Calculated properties

Within rev-vdW-DF2, a sheet of C (R-3m, no. 166) (thickness of 2 layers) is found to have a mean distance to the nearest neighbour of 1.423 Å and a height between the outermost atoms of 3.488 Å.
Within DFT-PBEsol, Li4NCl (11-20) (R-3m, no. 166) (film thickness 5.4 Å) is found to have a mean distance to the nearest neighbour of 1.983 Å, a distance between the film's outermost nuclei of 5.020 Å and a shortest distance between two atoms of 1.850 Å.
Sc2Se2Te (100) (I-4m2, no. 119) (film thickness 8.2 Å) was studied in DFT-PBEsol, where its mean distance to the nearest neighbour equals 2.601 Å, its distance between the film's outermost nuclei equals 6.904 Å and its shortest distance between two atoms equals 2.429 Å.
NbW3Ti2C6 (010) (C2/m, no. 12) (film thickness 13.8 Å) was studied in DFT-PBEsol, where its mean distance to the nearest neighbour equals 2.118 Å, its distance between the film's outermost nuclei equals 12.41 Å and its shortest distance between two atoms equals 2.023 Å.
ordered Zr0.5Ti0.5O2 (010) (P2_1/m, no. 11) (film thickness 7.2 Å) was studied in DFT-PBEsol, where its mean distance to the nearest neighbour equals 1.905 Å, its distance between the film's outermost nuclei equals 5.640 Å and its shortest distance between two atoms equals 1.781 Å.
ScNbCo2Sb2 (11-20) (R3m, no. 160) (film thickness 6.3 Å) was studied in DFT (LDA), where its mean distance to the nearest neighbour equals 2.458 Å, its distance between the film's outermost nuclei equals 4.516 Å and its shortest distance between two atoms equals 2.338 Å.
Within DFT (LDA), the (001) surface of beta-Ga2O3 (C2/m) (22.3 Å film) is found to have a mean distance to the nearest neighbour of 1.836 Å, a distance between the film's outermost nuclei of 21.42 Å and a shortest distance between two atoms of 1.774 Å.
Within DFT-PBE, ordered Si0.5Sn0.25Ge0.25 (110) (P4/mmm, no. 123) (film thickness 8.2 Å) is found to have a mean distance to the nearest neighbour of 2.617 Å, a distance between the film's outermost nuclei of 5.769 Å and a shortest distance between two atoms of 2.483 Å.
LiFeAs (100) (P4/nmm, no. 129) (film thickness 5.6 Å) was studied in DFT-PBEsol (remark: doubtful), where its mean distance to the nearest neighbour equals 2.407 Å, its distance between the film's outermost nuclei equals 3.911 Å and its shortest distance between two atoms equals 2.254 Å.
Within DFT-PBE, the (110) surface of PtInAl (F-43m) (11.0 Å film) is found to have a mean distance to the nearest neighbour of 2.631 Å, a distance between the film's outermost nuclei of 9.321 Å and a shortest distance between two atoms of 2.531 Å.
The (10-11) surface of GaAlO3 (R-3) (4.1 Å film) was studied in DFT-PBE, where its mean distance to the nearest neighbour equals 1.851 Å, its distance between the film's outermost nuclei equals 2.651 Å and its shortest distance between two atoms equals 1.837 Å.
Within DFT-PBEsol, ZrCrCN (11-20) (P3m1, no. 156) (film thickness 4.5 Å) is found to have a mean distance to the nearest neighbour of 1.989 Å, a distance between the film's outermost nuclei of 3.247 Å and a shortest distance between two atoms of 1.905 Å.
Within DFT-r2SCAN, wurtzite ZnO (10-10) (film thickness 5.7 Å) is found to have a mean distance to the nearest neighbour of 1.877 Å, a distance between the film's outermost nuclei of 3.808 Å and a shortest distance between two atoms of 1.855 Å.
Within DFT-r2SCAN, V3S4 (0001) (P6_3/m, no. 176) (film thickness 6.4 Å) is found to have a mean distance to the nearest neighbour of 2.250 Å, a distance between the film's outermost nuclei of 5.670 Å and a shortest distance between two atoms of 2.173 Å.
Within DFT-r2SCAN, a sheet of Al3GaTe4 is found to have a mean distance to the nearest neighbour of 2.587 Å, a height between the outermost atoms of 3.588 Å, a lattice constant a of 5.459 Å, a lattice constant b of 7.955 Å, a mean distance from Al to its 4 nearest neighbours of 2.640 Å and a mean distance from Ga to its 4 nearest neighbours of 2.670 Å.
Ni2AuAg (010) (C2/m, no. 12) (film thickness 5.5 Å) was studied in DFT-PBE, where its mean distance to the nearest neighbour equals 2.518 Å, its distance between the film's outermost nuclei equals 4.507 Å and its shortest distance between two atoms equals 2.430 Å.
Within DFT-PBEsol, TiS (11-20) (P-6m2, no. 187) (film thickness 8.1 Å) is found to have a mean distance to the nearest neighbour of 2.402 Å, a distance between the film's outermost nuclei of 6.745 Å and a shortest distance between two atoms of 2.377 Å.
A sheet of HfSnSe2Te2 (Pm, no. 6) (thickness of 2 layers) was studied in r2SCAN+D3(BJ), where its mean distance to the nearest neighbour equals 2.734 Å, its height between the outermost atoms equals 10.16 Å and its mean spacing of the layers equals 6.658 Å.
Within DFT-PBEsol, CoPd (11-20) (R-3m, no. 166) (film thickness 9.2 Å) is found to have a mean distance to the nearest neighbour of 2.483 Å, a distance between the film's outermost nuclei of 8.011 Å and a shortest distance between two atoms of 2.330 Å.
Li2ScAg2 (110) (C2/m, no. 12) (film thickness 6.9 Å) was studied in DFT-PBEsol, where its mean distance to the nearest neighbour equals 2.687 Å, its distance between the film's outermost nuclei equals 7.212 Å and its shortest distance between two atoms equals 2.620 Å.
α-GeTe (11-20) (R3m, no. 160) (film thickness 10.5 Å) was studied in DFT-PBE, where its mean distance to the nearest neighbour equals 2.733 Å, its distance between the film's outermost nuclei equals 8.344 Å and its shortest distance between two atoms equals 2.633 Å.
Within DFT-PBE, the (11-20) surface of Ga2Al3Sb4As (R3m) (6.5 Å film) is found to have a mean distance to the nearest neighbour of 2.623 Å, a distance between the film's outermost nuclei of 4.971 Å and a shortest distance between two atoms of 2.447 Å.
Within DFT-PBE, LiGeSi (11-20) (R3m, no. 160) (film thickness 11.6 Å) is found to have a mean distance to the nearest neighbour of 2.484 Å, a distance between the film's outermost nuclei of 9.725 Å and a shortest distance between two atoms of 2.382 Å.
Within DFT-PBEsol, CoAs2 (010) (P2_1/c, no. 14) (film thickness 8.7 Å) is found to have a mean distance to the nearest neighbour of 2.267 Å, a distance between the film's outermost nuclei of 7.524 Å and a shortest distance between two atoms of 2.207 Å.